Crystal	Symmetry	Case	Functional	Result
orthorhombic La2MoN6W	Pmm2	at 5 GPa	DFT-PBE	a-axis lattice constant 3.928 Å; b lattice parameter 7.857 Å; c lattice constant 4.197 Å; density 8.225 g cm⁻³; average nearest-neighbor distance 2.032 Å; minimum first-shell distance around Mo 1.783 Å
MgZnF4	Cmmm	-1.5% biaxial strain in the (001) plane	PBE+D4	strain energy 2.544 meV/atom; mean biaxial stress (tension positive) -2.357 GPa
trigonal CSi3Sn2	P3m1	-	DFT (LDA)	softest optical mode frequency at q = 0 (negative if unstable) 56.55 cm^-1
monoclinic N2ScY	C2/m	-	DFT (LDA)	E_f -2.23 eV/atom
WMoTe4	P-6m2	-	PBE+D3(BJ)	calculated energy gap 0.63 eV
cubic Se3TeZn4	P-43m	at 4 GPa	PBEsol+D3	conduction-band effective mass 0.09 m₀
orthorhombic Hg5S3SeTe	Imm2	-	rSCAN	calculated energy gap 0.00 eV
rhombohedral GePb4SeTe4	R3m	-	DFT-PBEsol	E_f -0.33 eV/atom